{"formula": "CsCl-type MgAg (211)", "xc": "DFT (r2SCAN)", "E_surf [J/m2]": 1.07}
{"formula": "COS", "sg": "R3m", "case": "(11-23) surface", "xc": "r²SCAN+rVV10", "E_surf [J/m2]": 0.15}
{"formula": "α-LiGaO2 (0001)", "xc": "r²SCAN+rVV10", "E_surf [J/m2]": 1.33}
{"formula": "Li2Ca6Mg3ZrS12", "sg": "C2", "case": "(011) surface", "xc": "r²SCAN+rVV10", "E_surf [J/m2]": 0.69}
{"formula": "ordered MgTe0.75S0.25 (101)", "sg": "Pmm2", "xc": "r²SCAN+rVV10", "E_surf [J/m2]": 0.62}
{"formula": "LiGdAg2Ir2(SO4)6 (021)", "sg": "Cc", "xc": "DFT (r2SCAN)", "remark": "perhaps lowered by a distortion", "E_surf [J/m2]": 0.71}
{"formula": "TiGe2O6 (111)", "sg": "Pbcn", "xc": "DFT (r2SCAN)", "E_surf [J/m2]": 1.36}
{"formula": "La2PdGe (100)", "sg": "P21/m", "xc": "DFT (r2SCAN)", "E_surf [J/m2]": 0.67}
{"formula": "Mg2Ni3Cu (01-15)", "sg": "R-3m", "case": "nonmagnetic calculation", "xc": "DFT (r2SCAN)", "E_surf [J/m2]": 1.71}
{"formula": "La4Si4O13 (10-4)", "sg": "P-1", "xc": "DFT (r2SCAN)", "E_surf [J/m2]": 1.02}
{"formula": "La3Mg3Ni2Zn (11-21)", "sg": "P-62m", "case": "nonmagnetic calculation", "xc": "DFT (r2SCAN)", "E_surf [J/m2]": 0.91}
{"formula": "Ga2Te3 (001)", "sg": "I-4", "xc": "r²SCAN+rVV10", "remark": "may be polar", "E_surf [J/m2]": 0.27}
{"formula": "KPtGa4Ge2", "sg": "Pmm2", "case": "(001) surface", "xc": "r²SCAN+rVV10", "E_surf [J/m2]": 0.76}
{"formula": "Sc2C (01-13)", "sg": "P-3m1", "xc": "DFT (PBEsol)", "E_surf [J/m2]": 1.28}
{"formula": "Co3Ni (20-21)", "sg": "P63/mmc", "xc": "DFT (r2SCAN)", "E_surf [J/m2]": 2.57}
{"formula": "Li2CaGeO4", "sg": "I-42m", "case": "(001) surface", "xc": "DFT (r2SCAN)", "E_surf [J/m2]": 0.94}